DFT-HSE06 run on Be2HgZn3Te6 (Cm), S-on-Te substitution (site 6 of 6), site fraction 1/18 finished: calculated largest eigenvalue gap in the neighborhood of the Fermi level = 1.760 eV, calculated E_gap (HOMO-LUMO) = 1.760 eV
vdW-DF2 run on Sr2NF (Fd-3m), (001) slab, thickness t = 5.3 Å (remark: doubtful: it includes the strain energy of another functional's geometry) finished: specific surface energy = 0.50 J m⁻²
DFT-PBEsol run on Sc4IrBi2 (C2/c), Cu-on-Ir substitution, site fraction 1/4 finished: substitution energy E_sub = 1.65 eV
HSE06+D3(BJ) run on TiSn3NbS10 (P3m1), neutral Sn vacancy (site 1 of 3), supercell of 45 atoms (remark: doubtful: a missing or small moment may come from starting with too little spin, or none) finished: density of states N(E) averaged over approximately E_F ± 0.4 eV = 0.318 states/eV per atom